DFT results

compound & system & method & greatest force pulling the H back [eV/Å] & rise of the H at the greatest force [Å] & angle of its flight from the normal (as the H comes clear) [degrees] & kinetic energy of its lateral motion (as the H comes clear) [eV] & kinetic energy of the slab (as the H comes clear) [eV] & largest displacement in the slab (as the H comes clear) [Å] \\
\hline
pristine Mo(110) after an uptake of 10.7 H atoms nm⁻² & recoil ejection of H from the surface, individual trajectory of hydrogen recoiling perpendicularly outward from the very top of the slab, initial kinetic energy 3.305 eV, 3 H–Mo bonds to the surface, 0 K, 0.84 nm² cell & r2SCAN molecular dynamics & 2.05 & 0.98 & 22 & 0.02 & 0.02 & 0.04 \\